{"compound": "Zr8In2C3N3", "space_group": "P-3m1", "system": "neutral Zr vacancy (next to 6 N), 48-atom cell", "method": "r2SCAN meta-GGA", "density of electronic states g(E) within roughly 0.4 eV on either side of the Fermi level [states/eV per atom]": 0.298}
{"compound": "CuAu2Sc3", "space_group": "#164", "method": "WC", "density of electronic states g(E) within roughly 0.4 eV on either side of the Fermi level [states/eV per atom]": 0.846}
{"compound": "Co8Hf", "space_group": "#139", "system": "Ni dopant on a Co site (next to 10 Co and 2 Hf), 1 out of 24", "method": "r2SCAN meta-GGA", "substitution energy [eV]": -0.05}
{"compound": "Na2KP", "space_group": "#59", "method": "DFT (PBEsol)", "ΔE_f [eV atom⁻¹]": -0.28}
{"compound": "Nb3NaO8", "space_group": "#59", "system": "Zr dopant on a Nb site (4-fold site), 1 out of 12", "method": "MACE-MPA-0+D3(BJ) (machine-learned potential)", "substitution energy [eV]": -0.88}
{"compound": "BiPd4As3", "space_group": "#44", "method": "DFT (PBEsol)", "lowest optical phonon frequency at Γ (imaginary shown as negative) [cm^-1]": 63.74}
{"compound": "Bi4AgPd3Sr2", "space_group": "#115", "method": "r2SCAN meta-GGA", "a-axis lattice constant [Å]": 4.814, "unit cell dimension c [Å]": 11.29}
{"compound": "Zn6CdO7", "space_group": "#44", "system": "neutral O-site vacancy (site 4 of 4), 28-atom host supercell", "method": "HSE06 hybrid DFT", "average outward displacement of the defect's nearest neighbors [Å]": -0.167, "largest atomic shift in the host crystal [Å]": 0.342}
{"compound": "VMgO3", "space_group": "#63", "system": "(010) surface plane, 15.2 Å thick film", "method": "HSE12s", "ionization potential (IP) [eV]": 7.62}
{"compound": "BiSn2Au6", "space_group": "#15", "method": "DFT (PBEsol)", "incompressibility [GPa]": 93}
{"compound": "Pd3Fe", "space_group": "#194", "system": "neutral B at an interstitial site, 24-atom host supercell", "method": "HSE06 hybrid DFT", "density of electronic states g(E) within roughly 0.4 eV on either side of the Fermi level [states/eV per atom]": 0.284, "spin polarization near the Fermi level [%]": -26.56, "total spin moment per cell [μB]": 27.02, "maximum site-projected spin moment [μB]": 3.866}
{"compound": "HgCuAgSiSe4", "space_group": "#82", "system": "In dopant on a Hg site, 1 out of 4", "method": "DFT-LDA", "remark": "doubtful", "total spin moment per cell [μB]": 0.000, "maximum site-projected spin moment [μB]": 0.000}
{"compound": "W2Ir2PO9", "space_group": "#6", "system": "middle pair", "method": "DFT (PBEsol)", "remark": "doubtful", "energy change ΔE on forming the pair from isolated defects [eV]": -0.680}
{"compound": "ZnGeO3", "space_group": "Pnma", "system": "Pt substituting for Ge, 1 in 8", "method": "r2SCAN meta-GGA", "computed width of the largest electronic gap close to E_F [eV]": 2.239, "computed occupied-unoccupied gap [eV]": 2.239}
{"compound": "CdO", "space_group": "#186", "system": "neutral H at an interstitial site, 32-atom simulation cell, O-rich chemical potentials", "method": "DFT (PBEsol)", "ΔE_f [eV]": -0.40}
{"compound": "Al6Ga2Co", "space_group": "#71", "system": "(001) surface plane, 6.2 Å thick film", "method": "DFT-LDA", "remark": "doubtful: it includes the strain energy of another functional's geometry", "γ_surf [J/m²]": 1.06}